formula  space group  case  theory  remark  result
K4SiGeP4  I222  -1% uniaxial strain along [001]  HISS  -  computed electronic band gap 2.1 eV
Au2 Ca1 Mg1  P4/mmm, No. 123  +2.4% shear strain between [100] and [001]  PET-MAD-S 1.6 (machine-learned potential)  without LO-TO splitting  maximum zone-center phonon frequency (no LO-TO splitting) 243 1/cm
Bi2 Na1 O6 Sc1  R3, No. 146  +1.5% biaxial strain in the (0001) plane  r²SCAN  doubtful  orientationally averaged electronic relative permittivity ε_r,∞ 6.048; static refractive index n(0) averaged over directions 2.459
NaInAs2O7  C2  -  r²SCAN+D3(BJ)  -  m_e* 0.36 m0
Ni1 Pd1 Sr1 Zn1  R3m, No. 160  -  GGA-PBEsol  doubtful  intrinsic resistivity at 300 K 16 micro-ohm cm
2H-WTe2  P6_3/mmc, No. 194  +0.8% uniaxial strain along [0001]  rVV10  -  volume 27 Å3/atom
Ba1 Mg1 S2  Cmcm, No. 63  -  GGA-PBEsol  -  computed electronic band gap 2.1 eV
Mg2NCl  R-3m  -  HSE  -  computed electronic band gap 3.6 eV
Ta1 Zn3  P4/mmm, No. 123  -  r²SCAN  -  e-ph resistivity at room temperature (I ∥ ab) 8.410 micro-ohm cm; phonon contribution to the c-axis resistivity at room temperature 24.75 micro-ohm cm; electron-phonon interaction constant lambda 0.254; electronic mean free path ℓ at room temperature 16.35 nm
Br4 O4 Sc3 V1  Fmm2, No. 42  -  HSE06+D3(BJ)  -  volume 19 Å3/atom
Ga2 La1 Pd2 Y1  P-3m1, No. 164  -  HSE  -  computed electronic band gap 0.0 eV
F2 Fe2 O1 S2 Sr2  I4/mmm, No. 139  -  PBEsol+DMFT  -  maximum long-time d-shell magnetic moment in the paramagnetic phase 3.790 Bohr magnetons; instantaneous d-shell moment (maximum over sites) 3.819 Bohr magnetons
Re1 Se1 Te3 Ti1  P3m1, No. 156  -  r²SCAN+rVV10+SOC  doubtful  largest single-site spin moment (m_max) 0.384 Bohr magnetons
In3AlAs3Sb  Pmm2  at 1 GPa  HSE  -  lattice parameter a 4.292 angstrom; lattice parameter b 8.612 angstrom; unit cell dimension c 6.043 angstrom; D_calc 5.338 g/cm³; average nearest-neighbor distance ⟨d_NN⟩ 2.574 angstrom; d_min(As–first shell) 2.472 angstrom
Ca2 Cu2 In1  Immm, No. 71  -  GGA-PBEsol  without LO-TO splitting  maximum zone-center phonon frequency (no LO-TO splitting) 196 1/cm
Cs2OsO2F4  C2/m  -2.4% uniaxial strain along [001]  HSE  -  computed direct band gap 3.176 eV